Computed values

At the GGA-PBEsol level, Mg2CoAl [P63/mmc] shows an elastic constant C33 of 89.81 GPa, an elastic constant C44 of 48.31 GPa, a Poisson's ratio (Hill average) of 0.292, a longitudinal speed of sound in a polycrystal of 6.107 km/s, a transverse speed of sound in a polycrystal of 3.310 km/s and an elastic Debye temperature of 433.0 K. According to HISS, C10H10Br4N2Pt [C2/m] (constrained to the C10H10Cl4N2Pt lattice) has a mean electron mass of 2.01 m_e. At the r2SCAN+D3(BJ) level, P2S7 [P-1] shows a lattice constant a of 6.009 Å, a lattice constant b of 6.480 Å, a lattice constant c of 11.09 Å, a density of 2.228 g/cm³ and a mean distance to the nearest neighbour of 2.003 Å. According to SevenNet-0 (machine-learned potential), Nb3AlN2 [P63/mmc] ((0001) plane strained biaxially by -1%) has an energy relative to the unstrained cell of 0.509 meV/atom and a mean in-plane stress, positive in tension of -0.497 GPa. According to WC, WIr2Co [I4/mmm] has a theoretical band gap of 0.00 eV. According to r²SCAN, Ti3ZrBi2P2 [P-6m2] (5 GPa) has a density of states within about 0.4 eV of the Fermi level of 0.455 states/eV per atom. According to LDA, Ga2BPAs2 [Imm2] has a mean electron mass of 0.32 m_e. At the HSE level, Rb2CaSn2Se4 [C2/m] shows a theoretical band gap of 1.18 eV. According to r2SCAN+SOC, Zr2CdC [P63/mmc] has a volume of 18.4 Å³/atom. At the AM05 level, Li2Ni3As [R-3m] shows a density of states within about 0.2 eV of the Fermi level of 0.530 states/eV per atom. According to GGA-PBEsol, TaW4ZrN6 [P-6m2] has a theoretical band gap of 0.00 eV. At the GGA-PBEsol level, Cd3BeS2Te2 [Pmm2] shows an energy of formation of -0.45 eV/atom.